Calculated properties

According to r2SCAN+rVV10, CaI3Rb (No. 167) has an atomic volume of 43.6 Å3/atom.

At the r2SCAN+rVV10 level, ClI2Rb (No. 160) shows a crystal density of 4.05 g/cm^3 and an energy of cohesion of 2.32 eV per atom.

At the r2SCAN+rVV10 level, silicon diiodide (No. 164) shows an effective mass of electrons of 0.35 m0.

According to DFT (PBEsol), As3SiTi2 (No. 115) has an electrical resistivity anisotropy ratio (max/min) of 5.80, a phonon-limited resistivity along the most conductive direction at 300 K of 22.83 uOhm cm, a ρ(300 K) for 8 nm × 8 nm wire of 42.4 uOhm cm, a Drude scattering time τ at 300 K of 12.9 fs, a Drude plasma frequency ωp from PBEsol of 3.46 eV and a phonon-limited electrical resistivity at 77 K from the Ziman formula of 4.03 uOhm cm.

At the DFT (r2SCAN) level, F2OScTl (No. 123) shows a crystal density of 6.87 g/cm^3, a ΔE vs. competing phases of 105 meV atom⁻¹ and an energy of cohesion of 5.24 eV per atom.

According to r2SCAN, of the electrons alone, at long wavelengths, cesium tetrafluoroberyllate (No. 62) has a refractive index n of 1.475 and an optical anisotropy Δn of 0.001.

According to G₀W₀@r2SCAN, Ge2Cl (P-3m1) (start: r²SCAN) has a G0W0-corrected r2SCAN minimum direct band gap of 1.28 eV and a G₀W₀/r²SCAN gap difference Eg(direct) − Eg(fundamental) of 0.02 eV.

At the DFT (r2SCAN) level, Na5Sr4Ta7O24 (R3) shows a magnetic moment of 0.00 μB per atom.

According to DFT (r2SCAN), elpasolite Cs2F6LaNa has an E_form of -3.54 eV per atom.

According to DFT (r2SCAN), BeRu2 (No. 139) has an atomic volume of 11.6 Å3/atom.

According to DFT (r2SCAN), BO3Sb (No. 161) has an atomic volume of 14.1 Å3/atom.

At the r2SCAN+rVV10, for the best-conducting or the mean polarisation level, AgSb5Te4 (No. 166) (remark: above a zero of ε1 at 0.71 eV that is too damped to count) shows an Epl of the lowest plasmon mode (best-conducting or average polarization) of 17.53 eV.

At the r2SCAN+rVV10 level, Cl6RaRu (No. 166) shows an E_form of -1.61 eV per atom.

According to DFT (r2SCAN), Fe2Ta (No. 227) has a magnetic moment of 1.39 μB per atom.

At the r2SCAN+rVV10 level, CaITe (No. 14) shows an E_form of -1.47 eV per atom.

According to DFT (r2SCAN), Cd6O20TeTi6 (No. 1) has an E_form of -2.37 eV per atom.

According to hybrid DFT (HSE06), Ce2NOSb (No. 67) has a theoretical direct band gap of 0.33 eV.

According to DD-RSH-CAM with spin-orbit coupling, H2Rb2SeTe (No. 6) has a theoretical difference between the lowest direct and fundamental band gaps (E_dir − Eg) in DD-RSH-CAM of 0.00 eV.

At the DFT (r2SCAN) level, Ga3Li2Mg (No. 166) shows an E_form of -0.27 eV per atom.

According to DFT (r2SCAN), Ag9Au7S8 (No. 166) has a magnetic moment of 0.00 μB per atom.

At the r2SCAN+rVV10 level, LiNOSi (No. 29) shows an atomic volume of 9.7 Å3/atom.

According to r2SCAN with spin-orbit coupling, CuKSe (No. 194) has a r²SCAN spin-splitting energy ΔE at the VBM of 0.000 meV, a valence-band-edge Rashba constant calculated with r²SCAN of 0.00 eV Å, a r²SCAN spin-splitting energy ΔE at the CBM of 0.000 meV, a Rashba coupling strength αR at the bottom of the conduction band in r2SCAN of 0.00 eV Å and a valley splitting at the valence band maximum (r2SCAN) of 0.000 meV.

At the r2SCAN+rVV10, averaged at 300 K level, lead cyanamide (No. 12) shows a mean hole effective mass mh* of 0.91 m0.

According to hybrid DFT (HSE06), Ag5S4Sb (No. 36) has an E_form of -0.18 eV per atom.